{"compound": "HfNi5Al4", "space_group": "P4/mmm", "method": "PBEsol", "density of states N(E) averaged over approximately EF ± 0.2 eV [states/eV per atom]": 0.598}
{"compound": "rhombohedral SnNi2La", "space_group": "R-3m, No. 166", "method": "r²SCAN", "density of states N(E) averaged over approximately EF ± 0.2 eV [states/eV per atom]": 0.794, "avg. Fermi velocity vF [10⁵ m/s]": 3.783, "intraband plasma frequency ωp (isotropic average) [eV]": 4.581, "free-carrier plasma energy in the ab plane [eV]": 5.066, "ρ × λ (directional average) [10⁻¹⁶ Ω m²]": 11.76, "in-plane ρ0 × λ (⊥ c) [10⁻¹⁶ Ω m²]": 9.697}
{"compound": "tetragonal iron palladium (FePd)", "space_group": "I41/amd, No. 141", "method": "PBEsol", "density of states N(E) averaged over approximately EF ± 0.2 eV [states/eV per atom]": 1.024, "avg. Fermi velocity vF [10⁵ m/s]": 2.859, "spin polarisation of the electronic states near the Fermi level [%]": -72.99, "shear modulus (VRH average) [GPa]": 66.36, "Young's modulus E in the Hill approximation [GPa]": 178.6, "elastic constant C11 [GPa]": 239.5}
{"compound": "orthorhombic CuSrO2", "system": "-3% biaxial strain in the (010) plane, other dimensions held", "method": "PBEsol", "remark": "doubtful: a missing or small moment may come from starting with too little spin, or none", "density of states N(E) averaged over approximately EF ± 0.2 eV [states/eV per atom]": 0.169}